DFT results

Crystal; Symmetry; Case; Functional; Result
Ti₃NbPd₂; #123; -; HSE; minimum optical phonon frequency ω_min at the Γ point (imaginary modes negative) 84.06 cm^-1
CdZn₃Se₃Te; #160; -; DFT-LDA; effective mass of electrons 0.07 m₀
CaMgHgF₆; #44; -; r²SCAN; effective mass of electrons 0.61 m₀
Bi2Te3-type In2Te3; R-3m; +2.4% uniaxial strain along [0001]; HSE06+D3(BJ); "density of states within about 0.2 eV of the Fermi energy 0.170 states/eV per atom; strain energy per atom 2.323 meV/atom; uniaxial normal stress (compression negative) 1.016 GPa"